With DFT-PBEsol, we obtain for MnTe [P6_3/mmc, no. 194] (+1.5% biaxial strain in the (11-20) plane) (remark: doubtful) a DOS near EF (about ±0.2 eV) of 0.304 states/eV per atom.
Calculations on MnFe3Co4 [Cm, no. 8] (+2.4% biaxial strain in the (001) plane) with RPBE yield a DOS near EF (about ±0.2 eV) of 0.797 states/eV per atom, a spin polarization ratio near the Fermi energy of -37.67 % and a largest on-site spin moment of 2.887 μ_B.
Calculations on blue gold (AuIn2) (+1% biaxial strain in the (001) plane) with DFT (LDA) yield a DOS near EF (about ±0.2 eV) of 0.347 states/eV per atom and an average vF of 11.30 10⁵ m/s.
With DFT-PBEsol, we obtain for VH2 [Fm-3m, no. 225] (on the lattice of TiH2) a DOS near EF (about ±0.2 eV) of 0.568 states/eV per atom, an average vF of 2.986 10⁵ m/s and a largest on-site spin moment of 0.000 μ_B.
Calculations on In2SSe2 [P-6m2, no. 187] with DFT-PBE (remark: doubtful) yield a DOS near EF (about ±0.2 eV) of 0.085 states/eV per atom.
With DFT-PBEsol, we obtain for Pd2RuIrGe2 [P-6m2, no. 187] a DOS near EF (about ±0.2 eV) of 0.732 states/eV per atom.
With DFT (LDA), we obtain for Ca3VCAs2 [P-6m2, no. 187] a DOS near EF (about ±0.2 eV) of 0.671 states/eV per atom, a spin polarization ratio near the Fermi energy of 11.87 % and a largest on-site spin moment of 1.409 μ_B.
Calculations on CsCl-type LaIn [Pm-3m] with r2SCAN+rVV10 yield a DOS near EF (about ±0.2 eV) of 0.454 states/eV per atom, an average vF of 4.158 10⁵ m/s, a GH of 23.14 GPa, a Young's modulus (Voigt–Reuss–Hill average) of 60.68 GPa, a C11 of 65.79 GPa and a C12 of 47.40 GPa.
With DFT-PBE, we obtain for BaTaO3 [Pm-3m, no. 221] (-3% biaxial strain in the (001) plane, other dimensions held) a DOS near EF (about ±0.2 eV) of 0.214 states/eV per atom.
With SCAN, we obtain for K2ZrMoO6 [P4/mmm, no. 123] (at 4 GPa) a DOS near EF (about ±0.2 eV) of 0.106 states/eV per atom.
With DFT-PBEsol, we obtain for Fe3Pd [C2/m, no. 12] a DOS near EF (about ±0.2 eV) of 0.967 states/eV per atom, a spin polarization ratio near the Fermi energy of -66.82 % and a largest on-site spin moment of 2.659 μ_B.
With DFT-PBEsol, we obtain for B82 Ni2In (remark: doubtful) a DOS near EF (about ±0.2 eV) of 0.676 states/eV per atom.
With DFT-PBEsol, we obtain for Sr2TiRuO6 [P4/mmm, no. 123] a DOS near EF (about ±0.2 eV) of 0.361 states/eV per atom, a spin polarization ratio near the Fermi energy of 21.16 % and a largest on-site spin moment of 0.411 μ_B.
Calculations on TiReSe4 [P-6m2, no. 187] (on the lattice of WReSe4) with vdW-DF-cx yield a DOS near EF (about ±0.2 eV) of 0.822 states/eV per atom and a largest on-site spin moment of 0.000 μ_B.
With rSCAN, we obtain for BaPt5 [P6/mmm] a DOS near EF (about ±0.2 eV) of 0.582 states/eV per atom.
With PW91, we obtain for HfTiCN [P3m1, no. 156] (on the lattice of HfZrCN) a DOS near EF (about ±0.2 eV) of 0.437 states/eV per atom and an average vF of 3.653 10⁵ m/s.